Simulation summary

orthorhombic Hf2Ti2CN2 (Imm2, No. 44); GGA-PBEsol; lowest zone-center optical phonon frequency (negative if imaginary): 132.9 1/cm; dimensionless electron–phonon coupling λel-ph: 0.604; average distance an electron travels between collisions at 300 K: 3.449 nm
TiIr2In (P4/mmm); GGA-PBEsol; ⟨ρλ⟩ (orientational average): 14.44 10⁻¹⁶ Ω m²; basal-plane resistivity scaling figure of merit (ρ0λ): 44.59 10⁻¹⁶ Ω m²; ρλ along the c-axis: 6.138 10⁻¹⁶ Ω m²; Poisson's ratio (Voigt–Reuss–Hill average): 0.322; longitudinal wave speed cL in a polycrystal: 4.911 km/s; polycrystalline shear wave velocity: 2.517 km/s
Cr3Al (Pm-3n), on the lattice of Cr3Si; r²SCAN; DOS within ~0.2 eV of EF: 0.636 states/eV per atom; largest single-site spin moment (m_max): 0.000 μ_B
monoclinic RuAsTe (P21/c, No. 14), strained +3.6% in shear between [100] and [010]; HSE; computed E_gap: 1.66 eV
NbIrPb (F-43m); r2SCANh; computed E_gap: 1.46 eV
monoclinic ordered HgSi0.75Ge0.25Se (Cm, No. 8); r²SCAN (remark: doubtful: the cell and its end members may not have kept one structure); formation energy referenced to the Pmn21 phases of HgGeSe and HgSiSe: -0.241 meV atom⁻¹
rhombohedral SbRhF6 (R-3, No. 148); PET-OMat-S (machine-learned potential); cell volume per atom: 16.4 Å3/atom
Sb4O2S2TeSe (Cm), +2% uniaxial strain along [010]; HSE06+D3(BJ); computed smallest direct gap: 1.392 eV
tetragonal Hf-Pt-Pd-Cu compound HfPtPdCu (I-4m2, No. 119), (001)-plane biaxial strain: +2.4%, cell clamped out of plane; r²SCAN; computed E_gap: 0.00 eV
tetragonal Ta-Pt compound TaPt3 (P4/mmm, No. 123); optB88-vdW; formation enthalpy: -0.47 eV atom⁻¹
cubic Mg-Lu compound Mg3Lu (Fm-3m, No. 225); SevenNet-0 (machine-learned potential) (remark: without LO-TO splitting); highest Γ-point phonon frequency: 188 1/cm
orthorhombic Si3Ni2 (Immm, No. 71), at the lattice parameters of Al3Ni2; LDA; DOS within ~0.2 eV of EF: 0.510 states/eV per atom